Simulation summary

formula  symmetry  method  remark  heat of formation [eV atom⁻¹]
LiPd  P-6m2  DFT (PBEsol)  -  -0.40
Ag4Sb4Se7S  R3m  DFT (PBEsol)  -  -0.18
W$_{3}$HfSe$_{6}$Te$_{2}$  P-6m2  MACE-MPA-0 (machine-learned potential)  doubtful: it includes the strain energy of another functional's geometry  -0.58
Nb$_{2}$W$_{2}$CN  P4mm  DFT (PBEsol)  -  -0.63